Computed values

crystal & symmetry & system & functional & remark & result & experiment \\
\hline
NbAg & Cmmm & - & PBEsol+SOC & - & DOS near E$_{F}$ (about ±0.2 eV) 0.751 states/eV per atom; mean Fermi velocity ⟨v$_{F}$⟩ 5.443 10⁵ m/s & - \\
CoNiSi & P6$_{3}$/mmc & - & revPBE & - & formation energy from the elements -0.4 eV/atom & - \\
Cs$_{2}$Ge$_{2}$Cl$_{3}$Br$_{3}$ & Cm & [001]–[010] shear strain: +0.75% & LDA & - & calculated lowest direct bandgap 0.244 eV & - \\
1T-HfS$_{2}$ & P$\bar{3}$m1 & - & GW (G0W0 from PBE) & - & calculated lowest direct bandgap 2.801 eV & - \\
Pd$_{2}$Cu$_{2}$InGa & P$\bar{6}$m2 & lattice parameters set to Ni$_{2}$Cu$_{2}$InGa values & PBE & - & average nearest-neighbor distance ⟨d$_{NN}$⟩ 2.491 angstrom; average Pd-site bond length (14 nearest neighbors) 2.753 angstrom & - \\
CsSnBrI$_{2}$ perovskite & P4/mmm & (001)-plane biaxial strain: -1.5% & PBE+D3 & - & calculated E$_{gap}$ 0.2 eV & unstrained CsSnBrI2 (phase not stated): optical gap 1.37 eV (Tauc plot) \\
MgSnO2 & P4mm & at 2 GPa & SevenNet-0+D3(BJ) (machine-learned potential) & - & atomic volume 15 Å3/atom & - \\
Li2N2S3O3 & C2 & -1% uniaxial strain along [100] & PBE+D3 & - & E(ε) − E(0) 0.262 meV atom⁻¹; uniaxial stress σ (positive in tension) -0.603 GPa & - \\
Sn2GeSi3N8 & C2 & - & PBEsol+D3 & doubtful & hole effective mass m$_{h}$* harmonically averaged over directions 1.463 mₑ & - \\
zinc-blende SiGe & F-43m & at 6 GPa & Tersoff (force field) & - & atomic volume 20 Å3/atom & - \\
Hf$_{4}$N$_{3}$ & I4/mmm & (001)-plane biaxial strain: +0.5% & PBEsol & - & DOS near E$_{F}$ (about ±0.2 eV) 0.441 states/eV per atom; E(ε) − E(0) 1.020 meV atom⁻¹; average in-plane normal stress (+ tensile, − compressive) 2.464 GPa & - \\
TaMoO$_{4}$ & - & two-dimensional (2D) nanosheet, ε$_{biax}$ = -1.5% in plane & r²SCAN & - & work function φ 7.6 eV & - \\